Simulation summary

## Hf2S2Se4Sn (space group P3m1, no. 156), under uniaxial strain of -2% in the [11-20] direction
HSE06+D3(BJ) results
lowest optical phonon at the zone centre (negative if imaginary): 22.36 cm⁻¹

## MgAg2TiSe4 (space group I-4)
r²SCAN results
lowest optical phonon at the zone centre (negative if imaginary): 27.02 cm⁻¹
mean electronic relative permittivity: 7.314
long-wavelength refractive index (mean over directions): 2.704

## Cl5Cs2KOZr (space group I4mm, no. 107)
PBEsol results
lowest optical phonon at the zone centre (negative if imaginary): -44.09 cm⁻¹
mean electronic relative permittivity: 2.830
long-wavelength refractive index (mean over directions): 1.682
birefringence (extraordinary less ordinary index): -0.013

## OsSi2 (space group Fm-3m, no. 225)
HSE06 results
lowest optical phonon at the zone centre (negative if imaginary): 241.0 cm⁻¹

## Cu2S3SeSnZn (space group P1, no. 1), under uniaxial strain of +2% in the [010] direction, other dimensions fixed
PBEsol results
lowest optical phonon at the zone centre (negative if imaginary): 70.36 cm⁻¹

## Li3O4P (space group I-42m, no. 121)
GAM results
lowest optical phonon at the zone centre (negative if imaginary): 237.8 cm⁻¹
mean electronic relative permittivity: 2.478
long-wavelength refractive index (mean over directions): 1.574
birefringence (extraordinary less ordinary index): 0.006
experiment: Li3O4P (lithiophosphate, Pmn21): refractive index = 1.557 (at 589 nm, middle principal value)

## Ta2Tl (space group I4/mmm, no. 139)
HSE06 results
lowest optical phonon at the zone centre (negative if imaginary): 111.4 cm⁻¹

## FrN2Nb (space group Fd-3m, no. 227)
PBEsol results
lowest optical phonon at the zone centre (negative if imaginary): -92.38 cm⁻¹

## H2ScBr5 (space group P1)
rVV10 results
lowest optical phonon at the zone centre (negative if imaginary): 49.42 cm⁻¹

## Se2TlY (space group P63/mmc, no. 194)
r²SCAN results
lowest optical phonon at the zone centre (negative if imaginary): 33.37 cm⁻¹
mean lattice thermal conductivity at 300 K: 1.558 W/(m K)
lattice thermal conductivity across the c axis at 300 K: 1.873 W/(m K)
lattice thermal conductivity along the c axis at 300 K: 0.928 W/(m K)
mean lattice thermal conductivity at 300 K with a single isotope of each element: 1.565 W/(m K)

## ordered AlP0.25As0.5Sb0.25 (space group I-42m, no. 121), under uniaxial strain of +3% in the [100] direction
PET-OMat-S (machine-learned potential) results
lowest optical phonon at the zone centre (negative if imaginary): 88.22 cm⁻¹
mean lattice thermal conductivity at 300 K: 29.95 W/(m K)
lattice thermal conductivity across the c axis at 300 K: 31.23 W/(m K)
lattice thermal conductivity along the c axis at 300 K: 27.39 W/(m K)
mean lattice thermal conductivity at 300 K with a single isotope of each element: 30.32 W/(m K)

## Cu3Ti (space group Fm-3m, no. 225)
PBEsol results
lowest optical phonon at the zone centre (negative if imaginary): 157.9 cm⁻¹

## Se5Sn3Te (space group R3, no. 146), (0001) biaxial strain, ε = -0.75%
rVV10 results
lowest optical phonon at the zone centre (negative if imaginary): 48.30 cm⁻¹

## BrC2NO (space group P-1, no. 2), under 4.5 GPa
SevenNet-l3i5+D3(BJ) (machine-learned potential) results
lowest optical phonon at the zone centre (negative if imaginary): 46.55 cm⁻¹

## Br3FHRb5 (space group Cm, no. 8)
r²SCAN results
lowest optical phonon at the zone centre (negative if imaginary): 30.38 cm⁻¹
mean electronic relative permittivity: 2.406
long-wavelength refractive index (mean over directions): 1.551

## CaMnO6Si2 (space group R-3, no. 148)
HSE06 results
lowest optical phonon at the zone centre (negative if imaginary): 139.3 cm⁻¹

## AgGa2Sc3 (space group P4/mmm, no. 123)
r²SCAN results
lowest optical phonon at the zone centre (negative if imaginary): 85.46 cm⁻¹

## ordered PbS0.8Te0.2 (space group R-3m, no. 166), (11-20) biaxial strain, ε = +1%
r²SCAN results
lowest optical phonon at the zone centre (negative if imaginary): -37.33 cm⁻¹

## ordered Zr0.5Ti0.5PtCuIn (space group P-4m2, no. 115)
HSE06 results
lowest optical phonon at the zone centre (negative if imaginary): 22.68 cm⁻¹

## CdPPt5 (space group P4/mmm, no. 123), constrained to the MgPt5P lattice
PET-OMat-S (machine-learned potential) results
lowest optical phonon at the zone centre (negative if imaginary): 54.10 cm⁻¹

## K7O6Ta (space group R3, no. 146)
MACE-MPA-0+D3(BJ) (machine-learned potential) results
lowest optical phonon at the zone centre (negative if imaginary): 28.06 cm⁻¹

## cubic BaSi2, (111) biaxial strain, ε = -1%
MACE-MPA-0 (machine-learned potential) results
lowest optical phonon at the zone centre (negative if imaginary): 69.00 cm⁻¹

## BeGaAlSe4 (space group I-4), -1.6% biaxial strain in the (001) plane
r²SCAN results
lowest optical phonon at the zone centre (negative if imaginary): 97.27 cm⁻¹

## In5GaP6 (space group P3m1)
r²SCAN results
lowest optical phonon at the zone centre (negative if imaginary): 36.34 cm⁻¹
mean lattice thermal conductivity at 300 K: 40.18 W/(m K)
lattice thermal conductivity across the c axis at 300 K: 43.10 W/(m K)
mean lattice thermal conductivity at 300 K with a single isotope of each element: 40.61 W/(m K)

## Mo3Se7TaTe (space group P3m1, no. 156)
rVV10 results
lowest optical phonon at the zone centre (negative if imaginary): 14.66 cm⁻¹

## AgIrZn2 (space group I-4m2, no. 119)
PET-OMat-S (machine-learned potential) results
lowest optical phonon at the zone centre (negative if imaginary): 91.54 cm⁻¹

## ordered Cd0.75Zn0.25Se0.75Te0.25 (space group Cm, no. 8), under uniaxial strain of +0.75% in the [100] direction
Stillinger-Weber (force field) results
lowest optical phonon at the zone centre (negative if imaginary): 65.46 cm⁻¹

## ordered TiS0.5Se1.5 (space group Pm, no. 6), under uniaxial strain of +1.5% in the [100] direction
r2SCAN+D3(BJ) results
lowest optical phonon at the zone centre (negative if imaginary): -56.58 cm⁻¹

## tetragonal LaVO4 (space group I41/amd)
PET-OMat-S (machine-learned potential) results
lowest optical phonon at the zone centre (negative if imaginary): 102.6 cm⁻¹

## PSc2 (space group P4/nmm, no. 129)
PET-MAD-S 1.6 (machine-learned potential) results
lowest optical phonon at the zone centre (negative if imaginary): 170.3 cm⁻¹

## Lu3MgO (space group Pm-3m, no. 221), (111) biaxial strain, ε = +1%
HSE06 results
lowest optical phonon at the zone centre (negative if imaginary): 99.98 cm⁻¹

## Al2HfSi (space group I4/mmm, no. 139)
HSE06 results
lowest optical phonon at the zone centre (negative if imaginary): 132.6 cm⁻¹